First-principles data

(100)-oriented Ru3RhCo2Al6 surface [P2/m], 18.6 Å thick film by PBE (remark: doubtful: it includes the strain energy of another functional's geometry) → surface energy 2.39 J/m²
(100)-oriented CaMnBi2 surface [P4/nmm], 6.8 Å thick film by PET-OMat-S (machine-learned potential) (remark: not the ground state) → surface energy 0.52 J/m²
TiTaRu4Al2 [R-3m], (11-20) surface, 6.4 Å film by PET-OMAD-S (machine-learned potential) → surface energy 2.75 J/m²
(100)-oriented Nb3B2 surface [P4/mbm], 9.3 Å thick film by PBE → surface energy 3.12 J/m²
(001)-oriented Ni3Sn2Bi2 surface [C2/m], 5.2 Å thick film by r2SCAN → surface energy 0.24 J/m²
(11-20)-oriented ordered Mg0.5Zn0.5Te surface [P3m1], 8.9 Å thick film by r2SCAN+rVV10 (remark: doubtful: it includes the strain energy of another functional's geometry) → surface energy 0.38 J/m²
(001)-oriented NaCl-type chromium monotelluride surface, 11.4 Å thick film by SevenNet-l3i5 (machine-learned potential) → surface energy 0.29 J/m²
(100)-oriented polar orthorhombic zirconia surface, 5.3 Å thick film by rigid-ion Morse (force field) → surface energy 2.15 J/m² [observed: ZrO2 (monoclinic, P21/c): mean surface energy 2.9 J/m² (surface enthalpy, hydrated surface, averaged over facets, calorimetry on nanoparticles)]